DFT results

r2SCAN run on Mg5Rh6Ge [Immm], (101) surface finished: γ_surf = 1.9 J m-2
r²SCAN+rVV10 run on Cs3In2Sb2 [Immm], (110) surface finished: γ_surf = 0.3 J m-2
r2SCAN run on HfTa3N6 [P21/m], (20-1) surface finished: γ_surf = 1.4 J m-2
PBEsol run on orthorhombic In2AlN3 [Cmc2_1, No. 36], (100) face finished: γ_surf = 1.6 J m-2
r2SCAN run on D019 Mn3Ga [P6_3/mmc, No. 194], (10-10) face finished: γ_surf = 1.3 J m-2
r2SCAN run on cubic Ti3Mn [Fm-3m, No. 225], (311) face finished: γ_surf = 2.0 J m-2
r2SCAN run on monoclinic LaAgSe2 [P2_1/c, No. 14], (102) face finished: γ_surf = 0.5 J m-2
r2SCAN run on trigonal PrPa2O6 [P-3m1, No. 164], (0001) face finished: γ_surf = 1.1 J m-2
r²SCAN+rVV10 run on NaB3H8 [Pmmn], (101) surface finished: γ_surf = 0.2 J m-2
r2SCAN run on tetragonal NdRhGe3 [I4mm, No. 107], (101) face finished: γ_surf = 1.1 J m-2
r2SCAN run on orthorhombic distrontium germanide [Pnma, No. 62], (011) face finished: γ_surf = 0.6 J m-2
r2SCAN run on tetragonal HfNi2Si3 [I4/mmm, No. 139], (110) face, no spin finished: γ_surf = 2.1 J m-2